Calculated properties

According to DFT (PBEsol), tetragonal Pt2PdSi2 (P4/mbm) has a volume of 14.2 Å³/atom.